Task: estimate the r²SCAN+rVV10 result for Cmcm CaPtO3(010) deposited on C2221 Y3TaO7(110).
Answer: work of separation per unit area 2.03 J m⁻², closest atomic contact across the interface 2.04 Å and potential step due to the interface dipole 1.05 eV

Task: estimate the r²SCAN+rVV10 result for Fm-3m LuS(100) deposited on P-6m2 WN(10-10).
Answer: work of separation per unit area 2.59 J m⁻², closest atomic contact across the interface 2.14 Å and CPD -2.73 eV

Q: What does r²SCAN+rVV10 give for Pm-3n Cr3Si(110) deposited on Pbam Bi2Al4O9(010) (remark: this method failed a lab check: work of separation)?
A: The work of separation per unit area is 2.32 J m⁻².

Task: estimate the r²SCAN+rVV10 with HSE06 band edges result for Ia-3 La2O3(110)/I-42d CdSiAs2(110).
Answer: valence-band offset (La2O3 minus CdSiAs2) -2.68 eV and conduction-band offset (La2O3 minus CdSiAs2) 0.781 eV

Q: What does HSE06 with r²SCAN's spin-orbit shift give for the Bi2Se3/MoS2 vdW heterojunction?
A: The calculated band gap of MoS2 is 2.07 eV and the calculated band gap of Bi2Se3 is 0.915 eV.

Task: estimate the r²SCAN+rVV10 with HSE06 band edges result for P-3m1 Tm2O2S(01-11) on P3221 SiO2(10-10) (remark: 4f levels left out).
Answer: valence-band offset (Tm2O2S minus SiO2) 2.44 eV and conduction-band offset (Tm2O2S minus SiO2) -1.30 eV

Q: What does a dielectric-dependent hybrid + spin-orbit coupling give for Sr0.5Ca0.5TiO3/KTa0.25Sb0.75O3 (substrate: KTa0.5Sb0.5O3(001))?
A: The valence-band offset (Sr0.5Ca0.5TiO3 minus KTa0.25Sb0.75O3) is 0.813 eV, the calculated band gap of Sr0.5Ca0.5TiO3 is 3.61 eV and the calculated band gap of KTa0.25Sb0.75O3 is 3.08 eV.

Task: estimate the r²SCAN+rVV10 result for P63/mmc Hf(0001) deposited on C2/c CaGa4O7(100) (remark: this method failed a lab check: work of separation).
Answer: work of separation per unit area 3.26 J m⁻²

Q: What does r²SCAN+rVV10 give for Fd-3m MgSc2S4(100) deposited on I-4 Cu2ZnSnS4(001)?
A: The work of separation per unit area is 0.808 J m⁻², the closest atomic contact across the interface is 2.22 Å and the potential step due to the interface dipole is 0.995 eV.

Q: What does r²SCAN+rVV10 with HSE06 band edges give for P4mm BaTiO3(110)/Pbcm CaNb2O4(100)?
A: The valence-band offset (BaTiO3 minus CaNb2O4) is -2.72 eV and the conduction-band offset (BaTiO3 minus CaNb2O4) is -1.52 eV.

Q: What does r²SCAN+rVV10 with HSE06 band edges give for Fm-3m CaS(100)/P63/mmc WS2(0001)?
A: The valence-band offset (CaS minus WS2) is 0.0570 eV and the conduction-band offset (CaS minus WS2) is 1.95 eV.

Q: What does r²SCAN+rVV10 give for the WS2/ZrSSe vdW heterojunction?
A: The interlayer binding energy is 15.8 meV/Å^2, the d_int is 3.36 Å and the interface dipole barrier is -0.0675 eV.